Calculated properties

| compound | system | theory | D(E) averaged from about 0.2 eV below to about 0.2 eV above EF [states/eV per atom] |
|---|---|---|---|
| As2 Ir1 La1 | (11-20)-oriented film, ~10 Å thick, indexed on the ordered crystal's axes, outermost La replaced by Y | DFT-PBEsol | 0.485 |